DFT results

Formula & Case & Method & Remark & Transition-state destabilization relative to the clean surface, both energies referenced to the gas (positive = less stable) [eV] \\
\hline
N(CH3)2* dissociation to CH3NCH2* + H* over Si-precovered, Si-terminated Mo3Si(110) (11.8 adatoms/nm²) & surface cell area 1.35 nm² & r2SCAN+rVV10//rev-vdW-DF2 & the same calculation in rev-vdW-DF2 missed its lab check on clean surfaces' barriers; the barrier may be too low, as DFT didn't follow the whole path & 0.32 \\
the reaction Ir(CH2CHCH2)3* → Ir(CH2CHCH2)2(CH2CHCH)* + H* on Ir(111) precovered with 3.1 CH2CHCH2 per nm² & 1.61 nm² cell & RPBE//rev-vdW-DF2 & the barrier may be far too high, as the path may not begin at the reactant's lowest pose; the clean surface was searched harder than the layer; it binds differently on the clean surface & 1.37 \\
reaction HCHO* → HCO* + H* on Rh(111) precovered with 1.3 hfac per nm² & 1.57 nm² cell, hfac: hexafluoroacetylacetonate & rev-vdW-DF2 & this method missed its lab check on clean surfaces' barriers; the clean surface's cell may differ in width & -0.07 \\
reaction AlH3(N(CH3)3)* → AlH2(N(CH3)3)* + H* on Mo(110) precovered with 2.9 (CH3)3CN per nm² & surface cell area 1.75 nm² & rev-vdW-DF2 & this method missed its lab check on clean surfaces' barriers; the clean surface's cell may differ in width & 0.99 \\